Compound  System  Functional  Remark  Molecular adsorption energy (negative if bound) [eV]
non-crystalline Si3N4 with 4.3 surface NH2 and 4.3 surface NH per square nanometer  trichloro(cyclopentadienyl)hafnium adsorbed on a full inhibitor layer of acetylacetone (enol) (bound by Hacac + NH2* → C5H7O2* + NH3; 3.4 per nm²), less one molecule per cell,, 1.16 nm² cell  ωB97M-V//r2SCAN+rVV10  not checked against measurements; one patch of a glass that a learned potential made; the slab has a lower form  -1.07
amorphous SiO2 with 4.1 OH per nm²  MoO2Br2 adsorbed on a full inhibitor layer of bis(dimethylamino)dimethylsilane (bound by SiMe2(NMe2)2 + H* → SiC4H12N* + C2H7N; 2.1 per nm²), 1.45 nm² cell  r2SCAN+rVV10  not checked against measurements; one patch of a glass that a learned potential made; the slab has a lower form  -0.86
clean W(110)  tetrakis(dimethylamido)zirconium adsorbed on a full inhibitor layer of aniline (bound by aniline → C6H6N* + ½ H2; 2.0 per nm²), less one molecule per cell,, 1.48 nm² cell  rev-vdW-DF2//r2SCAN+rVV10  not checked against measurements  -2.21
clean Ru(0001)  RuO4 adsorbed on a full inhibitor layer of aniline (bound by aniline → C6H6N* + ½ H2; 1.9 per nm²), 1.57 nm² cell  optB88-vdW//r2SCAN+rVV10  not checked against measurements  -4.22